{"formula": "As1 B4 P2 Sb1", "sg": "Cm", "xc": "PET-MAD-S 1.6 (machine-learned potential)", "lowest optical phonon at the zone centre (negative if imaginary) [cm⁻¹]": 123.7}
{"formula": "Br6 Rb2 W1", "sg": "Fm-3m", "case": "(111) facet, film 6.0 angstroms in thickness", "xc": "DFT-r2SCAN", "work function [eV]": 4.23}
{"formula": "FeCo4Ge", "sg": "C2/m", "case": "(100) surface, 14.9 Å film", "xc": "DFT-r2SCAN", "density of states within about 0.2 eV of the Fermi level [states/eV per atom]": 0.840, "spin polarisation near the Fermi level [%]": -62.45, "largest spin moment on one atom [μB]": 2.728}
{"formula": "Cr1 K1 Na2 O4", "sg": "I-42m", "case": "(100) facet, film 8.6 angstroms in thickness", "xc": "DFT-PBEsol", "net magnetic moment [μB/atom]": 0.12}
{"formula": "C4 Mo2 Si1 Zr1", "sg": "P3m1", "xc": "PET-OMat-S (machine-learned potential)", "shear modulus (Hill average) [GPa]": 71.41, "Young's modulus (Hill average) [GPa]": 189.9, "elastic constant C11 [GPa]": 321.8, "elastic constant C12 [GPa]": 187.0, "elastic constant C13 [GPa]": 110.6, "elastic constant C33 [GPa]": 250.8}
{"formula": "Al2 Mo1 Ti3", "sg": "P-3m1", "case": "(10-10) facet, film 3.9 angstroms in thickness", "xc": "DFT-HSE06", "density of states within about 0.2 eV of the Fermi level [states/eV per atom]": 0.815}
{"formula": "Hf2TiNbSi8", "sg": "C222", "case": "Ta substituting for Hf, 1 in 8", "xc": "r²SCAN+SOC", "remark": "doubtful: it includes the strain energy of another functional's geometry", "substitution energy [eV]": 0.06}
{"formula": "Ba1 O4 Sn1 Sr1", "sg": "Cmcm", "xc": "rigid-ion Morse (force field)", "bulk modulus [GPa]": 104}
{"formula": "Cl2 F1 Rb1", "sg": "Cm", "case": "(010) facet, film 6.9 angstroms in thickness", "xc": "DFT-r2SCAN", "ionization energy [eV]": 6.39}
{"formula": "Nb3 Se2", "case": "V_Se⁰ defect in a sheet, 45 atoms per supercell", "xc": "DFT (LDA)", "work function [eV]": 4.25}
{"formula": "Ba2MgAu4Zn3", "sg": "P-4m2", "case": "neutral Au vacancy (site 3 of 3), 30-atom cell", "xc": "DFT-r2SCAN", "density of states within about 0.4 eV of the Fermi level [states/eV per atom]": 0.483}
{"formula": "Mg3Ir2ZnSi2", "sg": "P3m1", "case": "Mn substituting for Mg (next to 4 Ir, 4 Mg and 3 Si), 1 in 12", "xc": "DFT-PBEsol", "substitution energy [eV]": 1.04}
{"formula": "F1 Mo1 O4 Sc1", "sg": "C2/m", "case": "(001) facet, film 14.8 angstroms in thickness", "xc": "MS0", "theoretical band gap [eV]": 4.27}
{"formula": "Ir2 Zn1 Zr1", "sg": "Fm-3m", "xc": "rev-vdW-DF2", "remark": "doubtful: it includes the strain energy of another functional's geometry", "formation energy [eV/atom]": -0.63}
{"formula": "Nb1 Ni2 Ti1 Zn2", "sg": "P-3m1", "case": "(10-10) facet, film 14.7 angstroms in thickness", "xc": "DFT-r2SCAN", "density of states within about 0.2 eV of the Fermi level [states/eV per atom]": 0.685}
{"formula": "K2TlPO4", "sg": "I-42m", "xc": "SevenNet-l3i5 (machine-learned potential)", "highest zone-centre vibration of the computed cell [cm⁻¹]": 923.7}
{"formula": "Ba3AlN3", "sg": "P63/m", "case": "neutral Ba vacancy, 42-atom cell", "xc": "r²SCAN+D4", "remark": "doubtful: the moment doesn't fit the electron count, so bands are partly filled on this k-mesh", "net spin moment of the cell [μB]": 1.5, "largest spin moment on one atom [μB]": 0.585}
{"formula": "O6 Ru1 Sr1 Te1", "sg": "P312", "case": "N_O defect, 1 in every 18 substituted", "xc": "SevenNet-0 (machine-learned potential)", "substitution energy [eV]": 3.13}
{"formula": "Ni1 Pt1 Zn3", "sg": "C2/c", "case": "(001) facet, film 8.6 angstroms in thickness", "xc": "vdW-DF3-opt2", "work function [eV]": 5.02}
{"formula": "Co1 Zn8", "sg": "P-62m", "xc": "DFT-PBEsol", "density of states within about 0.4 eV of the Fermi level [states/eV per atom]": 0.482, "largest spin moment on one atom [μB]": 0.000, "spin polarisation near the Fermi level [%]": -33.94}
{"formula": "beta-manganese tetraborate", "case": "Sn_B defect (site 1 of 2), 1 in every 16 substituted", "xc": "PBEsol+DMFT", "largest lasting moment of a d shell in the paramagnet [μB]": 4.887, "largest instantaneous moment of a d shell [μB]": 4.898}
{"formula": "SrInB2O6", "sg": "R-3", "case": "neutral B vacancy, 40-atom cell", "xc": "DFT-HSE06", "density of states within about 0.4 eV of the Fermi level [states/eV per atom]": 0.335}
{"formula": "S4 Se2 Sn3", "sg": "P-1", "case": "atomically thin sheet, 2 layers thick", "xc": "r²SCAN+D3(BJ)", "remark": "doubtful", "mean electron effective mass [m_e]": 0.36}
{"formula": "Sc2Se3 (scandium(III) selenide)", "case": "Y_Sc defect in a sheet, 1 in every 14 substituted", "xc": "DFT-HSE06", "theoretical widest gap near the Fermi level [eV]": 2.398, "theoretical gap between filled and empty levels [eV]": 2.398}